Relaxed structures from a DFT study of Cu on Si's site at the threading edge (a-type) dislocation in SiC (P63mc)

They can include metastable forms and reference structures, such as a clean host or a free molecule. Learned potentials proposed many of the starting structures, and made any amorphous part.

The defect in the dipole's cell (C240CuSi239, charge +1), relaxed in r2SCAN:
480
Lattice="13.9724 -16.1839 0.0157 16.7774 16.1839 -0.0009 0 0 10.0766" pbc="T T T"
Si 7.485 -5.977 0.006
Si 3.01 -3.268 0.005
Si 8.906 -3.335 0.01
Si 11.855 -3.204 0.011
Si 14.9 -3.149 0.011
Si 18.041 -3.049 0.012
Si 9.949 -0.528 0.01
Si 12.959 -0.45 0.012
Si 16.007 -0.388 0.023
Si 4.045 2.111 0.008
Si 7.645 2.096 0.024
Si 10.844 2.24 0.008
Si 13.921 2.311 0.01
Si 16.906 2.395 0.014
Si 19.769 2.621 0.044
Si 9.006 4.912 0.003
Si 12.123 4.998 0.004
Si 15.173 5.057 0.009
Si 18.166 5.145 0.017
Si 21.177 5.207 0.022
Si 16.61 7.743 0.006
Si 19.648 7.734 0.011
Si 22.726 7.684 0.007
Si 21.202 10.248 0.004
Si 18.171 10.35 0.003
Si 4.811 -0.771 0.075
Si 7.118 -0.805 0.112
Si 19.101 -0.261 0.11
C 14.839 -13.964 1.893
C 10.421 -11.256 1.883
C 13.492 -11.275 1.892
C 16.625 -11.31 1.905
C 8.994 -8.602 1.882
C 12.036 -8.609 1.89
C 15.117 -8.587 1.899
C 18.234 -8.563 1.906
C 21.332 -8.542 1.908
C 7.484 -6.014 1.878
C 10.505 -5.97 1.888
C 13.533 -5.906 1.897
C 16.623 -5.84 1.902
C 22.9 -5.762 1.898
C 19.763 -5.727 1.91
C 5.961 -3.472 1.851
C 8.913 -3.373 1.885
C 3.025 -3.262 1.887
C 11.858 -3.229 1.899
C 14.892 -3.166 1.903
C 24.609 -3.082 1.88
C 18.028 -3.046 1.913
C 21.385 -2.954 1.881
C 7.31 -0.768 1.935
C 4.683 -0.677 1.926
C 10.04 -0.551 1.889
C 1.837 -0.491 1.871
C 12.975 -0.459 1.897
C 15.984 -0.391 1.911
C 26.525 -0.41 1.872
C 29.587 -0.442 1.887
C 23.402 -0.307 1.859
C 18.954 -0.115 1.926
C 4.099 2.102 1.894
C 7.498 2.055 1.905
C 10.771 2.209 1.899
C 13.874 2.298 1.894
C 25.476 2.299 1.864
C 28.506 2.25 1.88
C 16.839 2.409 1.886
C 22.565 2.473 1.858
C 19.693 2.62 1.886
C 5.817 4.816 1.893
C 8.974 4.884 1.902
C 12.099 4.973 1.896
C 15.149 5.043 1.893
C 24.184 5.018 1.875
C 18.14 5.127 1.892
C 21.171 5.138 1.893
C 22.721 7.646 1.882
C 10.468 7.67 1.891
C 13.558 7.702 1.889
C 16.604 7.728 1.888
C 19.647 7.696 1.887
C 21.201 10.216 1.877
C 18.176 10.335 1.885
C 12.053 10.388 1.881
C 15.135 10.383 1.883
C 16.817 13.034 1.882
C 13.761 13.065 1.876
Si 13.206 -14.859 2.517
Si 11.917 -12.163 2.517
Si 15.015 -12.183 2.519
Si 10.498 -9.496 2.521
Si 13.565 -9.495 2.523
Si 16.67 -9.492 2.525
Si 19.788 -9.51 2.525
Si 9 -6.864 2.524
Si 5.948 -6.819 2.525
Si 12.032 -6.842 2.525
Si 15.097 -6.785 2.526
Si 18.216 -6.713 2.527
Si 21.327 -6.683 2.528
Si 7.457 -4.297 2.517
Si 4.452 -4.247 2.516
Si 10.426 -4.219 2.524
Si 13.416 -4.122 2.527
Si 16.516 -4.031 2.53
Si 26.139 -4.006 2.52
Si 19.724 -3.852 2.539
Si 22.971 -3.944 2.533
Si 5.984 -1.77 2.511
Si 8.736 -1.63 2.522
Si 3.195 -1.5 2.532
Si 11.575 -1.444 2.524
Si 14.563 -1.379 2.523
Si 17.68 -1.252 2.532
Si 24.913 -1.309 2.496
Si 28.001 -1.344 2.516
Si 5.699 0.986 2.473
Si 9.278 1.168 2.508
Si 2.366 1.258 2.502
Si 12.433 1.316 2.52
Si 15.463 1.391 2.523
Si 23.921 1.443 2.509
Si 26.919 1.356 2.509
Si 18.376 1.544 2.513
Si 4.206 3.917 2.5
Si 7.416 3.893 2.502
Si 10.588 4.015 2.514
Si 13.675 4.091 2.522
Si 25.644 4.067 2.513
Si 16.686 4.172 2.526
Si 22.649 4.225 2.532
Si 8.927 6.72 2.516
Si 12.032 6.777 2.519
Si 15.094 6.818 2.523
Si 24.229 6.758 2.522
Si 18.119 6.86 2.531
Si 21.179 6.854 2.532
Si 19.665 9.422 2.525
Si 10.481 9.489 2.513
Si 13.585 9.488 2.515
Si 16.637 9.482 2.522
Si 18.269 12.085 2.52
Si 15.257 12.153 2.513
Si 17.063 14.808 2.51
Si 21.881 -1.267 2.627
Si 19.658 4.32 2.555
Si 21.079 1.802 2.655
C 5.964 -1.861 4.328
C 13.257 -14.865 4.416
C 11.94 -12.17 4.412
C 15.034 -12.186 4.419
C 10.506 -9.505 4.412
C 13.575 -9.5 4.419
C 16.677 -9.493 4.427
C 19.791 -9.523 4.434
C 9.003 -6.878 4.407
C 12.033 -6.852 4.416
C 5.945 -6.834 4.405
C 15.097 -6.789 4.426
C 18.22 -6.716 4.434
C 21.329 -6.694 4.435
C 4.447 -4.278 4.388
C 7.459 -4.329 4.393
C 10.424 -4.244 4.407
C 13.4 -4.133 4.423
C 16.506 -4.034 4.436
C 22.987 -3.976 4.442
C 26.164 -4.018 4.422
C 19.74 -3.835 4.442
C 8.764 -1.706 4.403
C 3.24 -1.524 4.406
C 11.539 -1.47 4.419
C 14.523 -1.4 4.421
C 28.066 -1.357 4.409
C 17.638 -1.288 4.433
C 21.982 -1.295 4.373
C 25 -1.317 4.366
C 5.65 1.061 4.416
C 9.259 1.17 4.426
C 2.406 1.261 4.412
C 12.386 1.305 4.426
C 26.972 1.346 4.402
C 15.414 1.38 4.428
C 23.977 1.414 4.38
C 18.312 1.578 4.428
C 21.107 1.643 4.396
C 4.211 3.925 4.41
C 7.409 3.866 4.416
C 10.577 4.003 4.419
C 13.66 4.074 4.422
C 25.66 4.056 4.406
C 16.673 4.163 4.424
C 22.666 4.198 4.409
C 19.653 4.283 4.431
C 8.923 6.705 4.419
C 24.234 6.75 4.408
C 12.031 6.763 4.418
C 15.093 6.806 4.417
C 18.118 6.844 4.414
C 21.177 6.835 4.409
C 19.664 9.405 4.403
C 10.49 9.471 4.417
C 13.595 9.478 4.412
C 16.645 9.47 4.409
C 15.284 12.14 4.404
C 18.289 12.071 4.4
C 17.119 14.791 4.405
Si 14.875 -13.97 5.041
Si 10.44 -11.265 5.037
Si 13.51 -11.282 5.039
Si 16.634 -11.315 5.038
Si 9 -8.609 5.042
Si 12.042 -8.617 5.042
Si 15.12 -8.594 5.043
Si 18.236 -8.575 5.045
Si 21.331 -8.557 5.046
Si 7.482 -6.032 5.044
Si 10.501 -5.986 5.044
Si 13.524 -5.917 5.045
Si 16.617 -5.85 5.048
Si 22.915 -5.785 5.046
Si 19.767 -5.742 5.043
Si 5.958 -3.519 5.046
Si 3.051 -3.278 5.034
Si 11.829 -3.246 5.046
Si 14.863 -3.179 5.049
Si 24.647 -3.08 5.021
Si 21.44 -2.946 5.049
Si 4.797 -0.697 5.001
Si 29.659 -0.452 5.043
Si 23.517 -0.36 4.964
Si 26.603 -0.426 5.02
Si 7.491 2.013 5.04
Si 4.103 2.114 5.021
Si 10.745 2.205 5.042
Si 28.55 2.24 5.035
Si 25.518 2.284 5.026
Si 22.591 2.419 5.016
Si 5.816 4.803 5.03
Si 8.965 4.861 5.029
Si 12.087 4.961 5.038
Si 15.136 5.037 5.047
Si 24.197 5.011 5.038
Si 21.18 5.112 5.044
Si 22.72 7.635 5.044
Si 10.47 7.653 5.033
Si 13.56 7.694 5.038
Si 16.607 7.72 5.044
Si 19.649 7.686 5.045
Si 21.2 10.202 5.042
Si 18.188 10.327 5.038
Si 12.068 10.379 5.029
Si 15.151 10.375 5.035
Si 16.853 13.025 5.032
Si 13.801 13.059 5.023
Si 8.903 -3.427 5.05
Si 18.02 -3.068 5.058
Si 7.279 -1.029 5.099
Si 9.968 -0.566 5.066
Si 1.917 -0.501 5.053
Si 12.907 -0.471 5.052
Si 15.895 -0.378 5.052
Si 18.756 -0.049 5.114
Si 13.834 2.287 5.051
Si 16.791 2.416 5.067
Si 19.734 2.547 5.057
Si 18.139 5.115 5.058
C 23.619 -0.354 6.792
C 14.863 -13.967 6.935
C 10.435 -11.25 6.924
C 13.501 -11.271 6.929
C 16.625 -11.307 6.933
C 8.999 -8.59 6.923
C 12.039 -8.598 6.929
C 15.117 -8.584 6.936
C 18.234 -8.577 6.943
C 21.333 -8.551 6.945
C 7.486 -6.002 6.918
C 10.496 -5.952 6.926
C 13.526 -5.896 6.935
C 16.621 -5.842 6.944
C 19.756 -5.745 6.944
C 22.883 -5.746 6.947
C 5.957 -3.499 6.907
C 8.876 -3.354 6.916
C 3.044 -3.278 6.904
C 11.824 -3.221 6.93
C 14.877 -3.159 6.939
C 24.598 -3.043 6.923
C 5.137 -0.783 6.875
C 6.778 -0.809 6.889
C 9.815 -0.552 6.942
C 2.038 -0.507 6.935
C 12.888 -0.468 6.937
C 29.681 -0.45 6.931
C 15.954 -0.407 6.93
C 26.606 -0.418 6.916
C 19.142 -0.309 6.896
C 4.105 2.115 6.924
C 7.584 2.088 6.938
C 10.795 2.227 6.938
C 28.539 2.247 6.924
C 13.877 2.298 6.941
C 25.52 2.299 6.914
C 16.862 2.388 6.95
C 22.608 2.549 6.863
C 19.748 2.582 6.936
C 5.828 4.796 6.932
C 8.992 4.898 6.925
C 12.107 4.985 6.931
C 15.159 5.043 6.935
C 24.191 5.036 6.918
C 18.155 5.126 6.933
C 21.182 5.17 6.913
C 10.469 7.68 6.929
C 13.563 7.711 6.928
C 16.611 7.732 6.926
C 19.648 7.711 6.92
C 22.723 7.666 6.92
C 21.198 10.223 6.915
C 18.183 10.34 6.917
C 12.051 10.406 6.923
C 15.145 10.39 6.922
C 16.849 13.035 6.915
C 13.779 13.069 6.913
C 18.028 -3.058 6.953
C 21.32 -2.898 6.955
Si 4.583 -2.491 7.546
Si 26.257 -2.183 7.549
Si 23.039 -2.072 7.54
Si 25.149 0.54 7.524
Si 13.632 11.293 7.548
Si 15.381 13.963 7.545
Si 16.519 -13.11 7.566
Si 13.355 -13.049 7.56
Si 11.988 -10.37 7.56
Si 15.081 -10.389 7.562
Si 18.226 -10.432 7.566
Si 8.961 -10.326 7.564
Si 7.489 -7.715 7.565
Si 10.52 -7.709 7.564
Si 13.568 -7.69 7.564
Si 16.663 -7.669 7.565
Si 19.776 -7.615 7.566
Si 5.959 -5.181 7.565
Si 8.965 -5.099 7.569
Si 11.97 -5.008 7.565
Si 15.029 -4.964 7.567
Si 18.144 -4.885 7.568
Si 24.48 -4.862 7.558
Si 21.319 -4.791 7.564
Si 7.347 -2.548 7.57
Si 10.252 -2.334 7.567
Si 13.265 -2.259 7.567
Si 16.351 -2.201 7.571
Si 19.561 -2.091 7.564
Si 3.759 0.341 7.564
Si 8.092 0.336 7.588
Si 0.562 0.447 7.553
Si 11.237 0.452 7.574
Si 14.296 0.524 7.579
Si 28.21 0.48 7.554
Si 17.274 0.652 7.609
Si 5.836 2.926 7.569
Si 9.121 3.091 7.561
Si 12.272 3.195 7.567
Si 27.073 3.171 7.554
Si 15.304 3.276 7.581
Si 24.128 3.294 7.559
Si 18.243 3.41 7.59
Si 21.196 3.479 7.577
Si 7.385 5.771 7.553
Si 10.516 5.86 7.556
Si 13.605 5.926 7.563
Si 16.633 5.987 7.571
Si 19.656 6.001 7.573
Si 22.713 5.956 7.569
Si 21.19 8.514 7.564
Si 8.904 8.589 7.554
Si 12.015 8.602 7.554
Si 15.093 8.621 7.559
Si 18.141 8.6 7.562
Si 19.73 11.163 7.558
Si 16.703 11.268 7.554
Si 18.425 13.905 7.552
Cu 22.424 0.76 7.656
Si 20.11 0.983 7.708
C 8.942 -10.317 9.444
C 7.49 -7.699 9.444
C 5.963 -5.151 9.436
C 4.525 -2.476 9.429
C 7.404 -2.506 9.435
C 26.202 -2.184 9.449
C 23.011 -2.083 9.446
C 3.567 0.369 9.433
C 8.291 0.375 9.443
C 25.002 0.548 9.431
C 28.115 0.49 9.446
C 27.021 3.181 9.44
C 24.069 3.311 9.428
C 21.17 3.537 9.435
C 19.654 6.019 9.45
C 22.712 5.974 9.444
C 21.193 8.525 9.445
C 18.135 8.607 9.449
C 19.715 11.169 9.447
C 13.612 11.299 9.444
C 16.685 11.278 9.447
C 18.373 13.916 9.443
C 15.33 13.971 9.44
C 14.431 -15.724 9.453
C 16.487 -13.1 9.469
C 13.312 -13.039 9.454
C 11.97 -10.363 9.453
C 15.068 -10.381 9.463
C 18.225 -10.431 9.472
C 10.519 -7.7 9.451
C 13.567 -7.68 9.46
C 16.665 -7.661 9.468
C 19.775 -7.601 9.473
C 22.875 -7.585 9.472
C 8.981 -5.082 9.45
C 11.985 -4.991 9.459
C 15.044 -4.95 9.465
C 18.152 -4.87 9.472
C 24.47 -4.856 9.455
C 21.312 -4.779 9.469
C 10.302 -2.308 9.456
C 13.313 -2.24 9.463
C 16.389 -2.178 9.472
C 19.578 -2.045 9.49
C 11.347 0.473 9.455
C 14.388 0.533 9.465
C 17.425 0.62 9.466
C 20.304 0.931 9.531
C 21.87 0.87 9.46
C 5.84 2.886 9.466
C 9.155 3.107 9.468
C 12.314 3.21 9.463
C 15.348 3.283 9.459
C 18.265 3.414 9.45
C 7.387 5.775 9.46
C 10.528 5.872 9.46
C 13.62 5.935 9.456
C 16.642 5.993 9.454
C 12.014 8.609 9.452
C 15.089 8.628 9.451
Si 23.317 -0.301 10.049
Si 14.81 -13.961 10.08
Si 13.479 -11.265 10.079
Si 16.608 -11.303 10.084
Si 10.413 -11.243 10.076
Si 8.993 -8.577 10.081
Si 12.033 -8.593 10.081
Si 15.111 -8.579 10.082
Si 18.232 -8.572 10.084
Si 21.331 -8.544 10.086
Si 10.504 -5.944 10.083
Si 13.533 -5.888 10.083
Si 16.625 -5.836 10.084
Si 19.754 -5.745 10.086
Si 22.882 -5.741 10.077
Si 5.956 -3.434 10.066
Si 24.572 -3.053 10.063
Si 21.314 -2.918 10.066
Si 1.904 -0.495 10.065
Si 26.489 -0.404 10.062
Si 29.59 -0.439 10.077
Si 25.451 2.308 10.064
Si 28.483 2.255 10.072
Si 22.532 2.544 10.073
Si 5.827 4.795 10.07
Si 24.177 5.048 10.076
Si 10.473 7.688 10.072
Si 13.565 7.72 10.076
Si 12.044 10.409 10.065
Si 15.132 10.4 10.073
Si 16.81 13.049 10.073
Si 13.744 13.082 10.062

The defect in the dipole's cell (C240CuSi239, charge -1, net moment 2 μB), relaxed in r2SCAN:
480
Lattice="13.9724 -16.1839 0.0157 16.7774 16.1839 -0.0009 0 0 10.0766" pbc="T T T"
Si 19.752 -5.743 0.014
Si 3.003 -3.273 0.005
Si 8.9 -3.331 0.009
Si 11.851 -3.199 0.008
Si 24.551 -3.038 0.016
Si 9.947 -0.523 0.006
Si 12.966 -0.447 0.006
Si 16.03 -0.39 0.013
Si 26.487 -0.399 0.016
Si 4.049 2.108 0.009
Si 7.652 2.099 0.021
Si 21.188 5.187 0.011
Si 21.301 -2.905 0.053
Si 4.802 -0.775 0.076
Si 7.109 -0.802 0.111
Si 19.18 -0.265 0.078
Si 23.321 -0.283 0.065
C 5.953 -3.476 1.849
C 14.846 -13.967 1.898
C 13.498 -11.273 1.896
C 16.629 -11.315 1.906
C 10.434 -11.24 1.888
C 8.998 -8.592 1.884
C 12.039 -8.601 1.892
C 15.116 -8.589 1.899
C 18.228 -8.574 1.905
C 21.331 -8.543 1.908
C 7.481 -6.01 1.877
C 10.501 -5.961 1.887
C 13.528 -5.903 1.895
C 16.614 -5.848 1.899
C 19.74 -5.752 1.912
C 22.886 -5.745 1.908
C 8.903 -3.363 1.885
C 3.017 -3.268 1.887
C 11.849 -3.224 1.896
C 14.883 -3.167 1.898
C 18.012 -3.064 1.903
C 24.581 -3.06 1.907
C 21.308 -2.996 1.912
C 7.29 -0.759 1.937
C 4.672 -0.686 1.926
C 1.833 -0.496 1.874
C 10.032 -0.544 1.886
C 12.974 -0.458 1.892
C 15.994 -0.398 1.9
C 26.526 -0.406 1.901
C 29.587 -0.444 1.897
C 19.019 -0.163 1.917
C 23.477 -0.217 1.905
C 4.109 2.095 1.895
C 7.511 2.058 1.903
C 10.783 2.215 1.894
C 13.89 2.296 1.885
C 25.513 2.336 1.879
C 28.519 2.255 1.89
C 16.87 2.389 1.868
C 19.77 2.545 1.861
C 22.597 2.5 1.869
C 5.821 4.813 1.892
C 8.981 4.887 1.9
C 12.107 4.976 1.892
C 15.164 5.034 1.884
C 24.195 5.033 1.88
C 18.168 5.095 1.878
C 21.183 5.133 1.881
C 22.721 7.647 1.879
C 10.467 7.677 1.892
C 13.562 7.701 1.887
C 16.613 7.713 1.883
C 19.65 7.689 1.88
C 21.196 10.213 1.875
C 18.173 10.328 1.883
C 12.045 10.396 1.888
C 15.133 10.377 1.885
C 16.81 13.03 1.886
C 13.75 13.065 1.887
Si 13.208 -14.86 2.525
Si 11.92 -12.159 2.523
Si 15.018 -12.185 2.522
Si 10.501 -9.487 2.524
Si 13.565 -9.493 2.524
Si 16.67 -9.496 2.524
Si 19.789 -9.508 2.524
Si 8.998 -6.86 2.523
Si 5.944 -6.823 2.522
Si 12.029 -6.836 2.524
Si 15.094 -6.785 2.524
Si 18.211 -6.72 2.525
Si 21.319 -6.672 2.525
Si 4.444 -4.253 2.515
Si 7.451 -4.296 2.516
Si 10.419 -4.211 2.522
Si 13.411 -4.117 2.524
Si 16.51 -4.034 2.524
Si 26.106 -3.989 2.531
Si 19.732 -3.854 2.527
Si 22.891 -3.872 2.527
Si 5.973 -1.776 2.51
Si 8.725 -1.618 2.521
Si 3.185 -1.507 2.532
Si 11.573 -1.438 2.52
Si 14.57 -1.377 2.516
Si 17.698 -1.269 2.512
Si 24.851 -1.274 2.532
Si 27.987 -1.342 2.528
Cu 21.435 -0.874 2.47
Si 5.72 0.97 2.469
Si 9.293 1.18 2.505
Si 2.37 1.253 2.503
Si 12.449 1.319 2.513
Si 15.489 1.382 2.512
Si 26.923 1.362 2.523
Si 18.424 1.519 2.489
Si 23.953 1.478 2.515
Si 4.211 3.912 2.499
Si 7.424 3.896 2.499
Si 10.597 4.02 2.51
Si 13.688 4.088 2.514
Si 25.656 4.084 2.52
Si 16.709 4.151 2.511
Si 22.656 4.215 2.525
Si 19.697 4.254 2.521
Si 8.928 6.728 2.513
Si 12.033 6.783 2.516
Si 15.1 6.809 2.517
Si 18.132 6.831 2.52
Si 21.18 6.84 2.524
Si 24.231 6.761 2.522
Si 19.661 9.411 2.521
Si 10.463 9.511 2.513
Si 13.576 9.491 2.516
Si 16.634 9.469 2.519
Si 18.26 12.077 2.52
Si 15.243 12.15 2.517
Si 17.055 14.805 2.515
Si 21.166 1.579 2.591
C 5.954 -1.865 4.327
C 13.259 -14.865 4.424
C 11.942 -12.168 4.419
C 15.036 -12.188 4.422
C 10.507 -9.498 4.415
C 13.572 -9.5 4.42
C 16.674 -9.497 4.427
C 19.791 -9.521 4.433
C 9 -6.872 4.406
C 5.941 -6.832 4.403
C 12.026 -6.848 4.416
C 15.087 -6.793 4.425
C 18.209 -6.721 4.433
C 21.32 -6.683 4.435
C 4.439 -4.281 4.388
C 7.452 -4.326 4.392
C 10.414 -4.237 4.405
C 13.388 -4.133 4.419
C 16.488 -4.043 4.43
C 26.146 -4.006 4.434
C 22.955 -3.918 4.444
C 19.712 -3.841 4.444
C 8.751 -1.695 4.402
C 3.229 -1.529 4.407
C 11.529 -1.465 4.415
C 14.511 -1.402 4.414
C 28.049 -1.356 4.423
C 17.612 -1.301 4.407
C 24.955 -1.299 4.423
C 5.66 1.052 4.414
C 9.264 1.178 4.422
C 2.408 1.257 4.415
C 12.389 1.307 4.419
C 15.417 1.373 4.415
C 23.99 1.442 4.408
C 26.975 1.351 4.418
C 18.32 1.562 4.398
C 21.134 1.626 4.403
C 4.214 3.922 4.41
C 7.413 3.869 4.414
C 10.581 4.008 4.415
C 13.664 4.074 4.415
C 25.668 4.068 4.415
C 16.679 4.15 4.41
C 22.667 4.207 4.404
C 19.67 4.261 4.4
C 8.921 6.712 4.417
C 12.028 6.771 4.416
C 15.093 6.801 4.412
C 18.122 6.829 4.404
C 21.176 6.834 4.402
C 24.234 6.757 4.408
C 19.659 9.4 4.4
C 10.474 9.493 4.42
C 13.587 9.48 4.414
C 16.641 9.463 4.407
C 15.274 12.139 4.41
C 18.28 12.067 4.401
C 17.11 14.789 4.411
C 21.875 -1.186 4.479
Si 14.873 -13.973 5.045
Si 10.44 -11.259 5.044
Si 13.509 -11.283 5.042
Si 16.634 -11.317 5.039
Si 8.997 -8.604 5.043
Si 12.039 -8.614 5.043
Si 15.116 -8.595 5.043
Si 18.233 -8.573 5.044
Si 21.33 -8.543 5.045
Si 7.477 -6.031 5.042
Si 10.495 -5.98 5.043
Si 13.518 -5.915 5.043
Si 16.608 -5.852 5.045
Si 19.754 -5.731 5.043
Si 22.895 -5.745 5.046
Si 5.949 -3.522 5.046
Si 8.893 -3.419 5.048
Si 3.041 -3.284 5.034
Si 11.822 -3.242 5.042
Si 14.854 -3.18 5.043
Si 18.002 -3.072 5.049
Si 24.624 -3.064 5.048
Si 21.392 -2.911 5.047
Si 4.786 -0.703 5
Si 12.905 -0.471 5.047
Si 15.896 -0.389 5.046
Si 26.582 -0.42 5.041
Si 23.483 -0.31 5.012
Si 7.501 2.019 5.038
Si 4.107 2.11 5.021
Si 10.755 2.21 5.038
Si 28.547 2.24 5.045
Si 13.845 2.284 5.042
Si 25.522 2.295 5.047
Si 22.602 2.449 5.039
Si 19.74 2.527 5.042
Si 5.819 4.807 5.029
Si 8.97 4.869 5.026
Si 12.093 4.966 5.034
Si 15.147 5.027 5.038
Si 24.199 5.016 5.043
Si 18.155 5.091 5.041
Si 21.18 5.106 5.034
Si 22.717 7.633 5.041
Si 10.465 7.67 5.032
Si 13.561 7.695 5.036
Si 16.611 7.708 5.038
Si 19.649 7.677 5.039
Si 21.193 10.198 5.04
Si 18.182 10.32 5.036
Si 12.058 10.39 5.035
Si 15.145 10.372 5.036
Si 16.842 13.022 5.035
Si 13.786 13.06 5.032
Si 7.263 -1.016 5.095
Si 9.962 -0.561 5.063
Si 1.908 -0.505 5.055
Si 29.646 -0.454 5.051
Si 18.758 -0.075 5.089
Si 16.808 2.397 5.053
C 14.865 -13.967 6.94
C 13.504 -11.27 6.932
C 16.627 -11.309 6.934
C 10.441 -11.243 6.929
C 9.005 -8.577 6.923
C 12.039 -8.595 6.93
C 15.115 -8.587 6.936
C 18.232 -8.578 6.943
C 21.332 -8.547 6.944
C 7.483 -5.998 6.917
C 10.493 -5.945 6.925
C 13.52 -5.897 6.933
C 16.611 -5.849 6.942
C 19.746 -5.745 6.944
C 22.876 -5.731 6.948
C 5.95 -3.499 6.907
C 3.036 -3.28 6.904
C 8.868 -3.349 6.914
C 11.814 -3.218 6.926
C 14.86 -3.165 6.934
C 18.001 -3.071 6.946
C 24.588 -3.057 6.949
C 5.128 -0.785 6.874
C 6.769 -0.808 6.888
C 2.032 -0.509 6.937
C 9.806 -0.547 6.94
C 12.872 -0.466 6.932
C 15.913 -0.411 6.929
C 26.597 -0.416 6.932
C 29.675 -0.45 6.939
C 18.941 -0.307 6.9
C 23.553 -0.328 6.911
C 4.107 2.113 6.924
C 7.587 2.09 6.935
C 10.798 2.23 6.934
C 28.542 2.249 6.934
C 13.879 2.294 6.933
C 25.522 2.309 6.932
C 16.868 2.365 6.935
C 22.633 2.549 6.901
C 19.744 2.576 6.904
C 5.83 4.796 6.93
C 8.996 4.902 6.922
C 12.111 4.986 6.926
C 15.166 5.033 6.926
C 18.16 5.115 6.919
C 24.208 5.058 6.921
C 21.182 5.171 6.903
C 10.468 7.686 6.928
C 13.565 7.707 6.927
C 16.612 7.725 6.921
C 19.646 7.709 6.914
C 22.723 7.67 6.916
C 21.193 10.223 6.913
C 18.178 10.337 6.916
C 12.048 10.402 6.93
C 15.141 10.386 6.924
C 16.841 13.033 6.919
C 13.771 13.069 6.923
C 21.298 -2.87 6.962
Si 4.575 -2.493 7.545
Si 22.336 0.849 7.55
Si 16.519 -13.111 7.567
Si 13.354 -13.049 7.566
Si 11.989 -10.367 7.564
Si 15.081 -10.39 7.563
Si 18.227 -10.431 7.565
Si 8.963 -10.314 7.565
Si 7.487 -7.714 7.563
Si 10.52 -7.702 7.564
Si 13.567 -7.689 7.563
Si 16.661 -7.67 7.564
Si 19.775 -7.609 7.566
Si 22.874 -7.58 7.569
Si 5.954 -5.183 7.563
Si 8.96 -5.095 7.567
Si 11.967 -5.003 7.562
Si 15.024 -4.965 7.563
Si 18.134 -4.887 7.566
Si 24.479 -4.855 7.569
Si 21.305 -4.77 7.573
Si 7.338 -2.545 7.569
Si 10.245 -2.329 7.564
Si 13.258 -2.257 7.561
Si 16.334 -2.201 7.564
Si 26.242 -2.187 7.568
Si 19.517 -2.074 7.566
Si 23.061 -2.067 7.579
Si 3.752 0.34 7.565
Si 8.088 0.338 7.585
Si 0.554 0.445 7.558
Si 11.236 0.453 7.568
Si 14.297 0.513 7.568
Si 25.154 0.541 7.567
Si 28.201 0.48 7.568
Si 17.297 0.601 7.58
Si 20.123 0.894 7.555
Si 5.839 2.928 7.567
Si 9.128 3.094 7.557
Si 12.282 3.195 7.56
Si 27.072 3.175 7.566
Si 15.323 3.258 7.567
Si 24.13 3.325 7.564
Si 18.26 3.385 7.566
Si 21.198 3.475 7.556
Si 7.389 5.778 7.552
Si 10.521 5.866 7.553
Si 13.616 5.921 7.557
Si 16.645 5.973 7.56
Si 19.661 5.991 7.561
Si 22.715 5.955 7.562
Si 21.187 8.509 7.56
Si 12.017 8.604 7.555
Si 15.096 8.615 7.557
Si 18.141 8.593 7.557
Si 19.724 11.159 7.556
Si 13.626 11.291 7.554
Si 16.698 11.264 7.555
Si 18.417 13.902 7.554
Si 15.371 13.961 7.552
C 8.954 -10.305 9.447
C 7.491 -7.695 9.443
C 5.958 -5.151 9.435
C 8.977 -5.076 9.449
C 4.518 -2.479 9.428
C 7.396 -2.503 9.435
C 3.564 0.368 9.434
C 8.285 0.375 9.441
C 20.411 0.887 9.434
C 22.041 0.864 9.434
C 27.04 3.192 9.449
C 15.368 3.274 9.448
C 24.098 3.331 9.435
C 18.302 3.387 9.432
C 21.203 3.527 9.42
C 16.659 5.978 9.445
C 19.664 6.011 9.439
C 22.719 5.976 9.439
C 21.192 8.524 9.441
C 15.095 8.622 9.449
C 18.138 8.601 9.445
C 19.711 11.166 9.445
C 16.683 11.274 9.449
C 18.369 13.913 9.445
C 15.326 13.969 9.448
C 14.432 -15.725 9.458
C 16.492 -13.102 9.47
C 13.321 -13.036 9.46
C 11.979 -10.356 9.456
C 15.073 -10.382 9.465
C 18.228 -10.435 9.471
C 10.523 -7.692 9.452
C 13.569 -7.677 9.46
C 16.665 -7.665 9.466
C 19.772 -7.607 9.471
C 22.875 -7.582 9.473
C 11.982 -4.986 9.457
C 15.04 -4.951 9.462
C 18.145 -4.876 9.468
C 24.466 -4.851 9.47
C 21.304 -4.781 9.47
C 10.295 -2.305 9.453
C 13.307 -2.239 9.458
C 16.38 -2.184 9.464
C 26.198 -2.181 9.468
C 19.564 -2.058 9.484
C 23.006 -2.075 9.488
C 11.345 0.475 9.45
C 14.393 0.53 9.457
C 28.124 0.492 9.46
C 17.45 0.606 9.454
C 25.032 0.561 9.456
C 5.845 2.884 9.465
C 9.161 3.109 9.464
C 12.324 3.21 9.457
C 7.39 5.774 9.459
C 10.533 5.874 9.458
C 13.63 5.931 9.452
C 12.017 8.609 9.454
C 13.611 11.297 9.451
Si 14.813 -13.962 10.084
Si 13.484 -11.263 10.083
Si 16.612 -11.304 10.085
Si 10.42 -11.235 10.081
Si 8.997 -8.572 10.082
Si 12.035 -8.587 10.082
Si 15.113 -8.579 10.082
Si 18.233 -8.573 10.084
Si 21.332 -8.539 10.086
Si 7.482 -5.977 10.082
Si 10.502 -5.938 10.082
Si 13.532 -5.884 10.081
Si 16.625 -5.836 10.082
Si 22.871 -5.728 10.089
Si 5.95 -3.436 10.064
Si 14.898 -3.146 10.082
Si 18.038 -3.05 10.085
Si 1.899 -0.498 10.068
Si 29.587 -0.44 10.087
Si 10.855 2.243 10.079
Si 13.941 2.307 10.077
Si 25.466 2.319 10.079
Si 28.488 2.257 10.082
Si 16.94 2.375 10.071
Si 22.571 2.534 10.083
Si 19.826 2.558 10.077
Si 5.831 4.796 10.069
Si 9.012 4.915 10.076
Si 12.132 4.998 10.075
Si 15.189 5.044 10.075
Si 18.189 5.114 10.079
Si 24.188 5.053 10.081
Si 10.473 7.695 10.073
Si 13.568 7.717 10.074
Si 16.618 7.728 10.077
Si 19.651 7.72 10.08
Si 22.726 7.68 10.08
Si 21.198 10.242 10.079
Si 18.167 10.342 10.078
Si 12.035 10.415 10.072
Si 15.128 10.395 10.074
Si 16.803 13.045 10.076
Si 13.732 13.083 10.074
